r²SCAN+rVV10 gives AuHgNa2Br6 (P1) a formation energy per atom of -0.88 eV/atom.
r²SCAN predicts that Sn2V3Nb3 (R32) has a formation energy per atom of -0.14 eV/atom.
r²SCAN gives Y2CrAlC (P4/mmm) a formation energy per atom of -0.37 eV/atom.
r²SCAN+rVV10 gives NpAc3Na4S8 (R-3m) a formation energy per atom of -2.04 eV/atom.
r²SCAN+U+rVV10 gives MnLiRbBr4 (P21/m) a formation energy per atom of -1.56 eV/atom.
r²SCAN+rVV10 gives SnSb6Te10 (R-3m) a formation energy per atom of -0.15 eV/atom.
r²SCAN gives Ag3Pd12V (P4/mmm) a formation energy per atom of -0.10 eV/atom.
r²SCAN gives K4(O2)6Br (Im-3) a formation energy per atom of -0.70 eV/atom.
As measured, LiB3O5 (Pna21) has a formation enthalpy of -1113.7 kcal/mol for Li2B6O10, or -2.683 eV/atom (polycrystal, 298 K, solution calorimetry). r²SCAN predicts that LBO (lithium triborate) (Pna21) has a formation energy per atom of -2.59 eV/atom.
r²SCAN gives IrRuMnNb (F-43m) a formation energy per atom of -0.47 eV/atom.
r²SCAN predicts that Mn4VNb (F-43m) has a formation energy per atom of 0.05 eV/atom.
r²SCAN gives TlAlF4 (thallium tetrafluoroaluminate) (P4/mmm) a formation energy per atom of -3.26 eV/atom.
r²SCAN predicts that CoY2Si (Amm2) has a formation energy per atom of -0.50 eV/atom.
r²SCAN predicts that Ga3Au4CuY2 (P-4m2) has a formation energy per atom of -0.59 eV/atom.
r²SCAN+rVV10 predicts that C14H8Br2F2O2 (P21/c) has a formation energy per atom of -0.19 eV/atom.
r²SCAN predicts that Fe5LaP3 (Cmcm) has a formation energy per atom of -0.60 eV/atom.
r²SCAN gives Al3Zn3Zr2 (Pmmm) a formation energy per atom of -0.48 eV/atom.
r²SCAN predicts that ReMgSr2N4 (P21/m) has a formation energy per atom of -0.92 eV/atom.
r²SCAN predicts that Pd21Ce2Si6 (Fm-3m) has a formation energy per atom of -0.73 eV/atom.
r²SCAN gives TiCuZnSn (Pmmm) a formation energy per atom of -0.20 eV/atom.
r²SCAN gives Ir3La4 (I-43d) a formation energy per atom of -0.76 eV/atom.
r²SCAN predicts that ZnFe8Sc3 (R3m) has a formation energy per atom of -0.10 eV/atom.
r²SCAN predicts that ZnNi2ScY (Imm2) has a formation energy per atom of -0.44 eV/atom.
r²SCAN gives beta-thorium diarsenide a formation energy per atom of -1.21 eV/atom.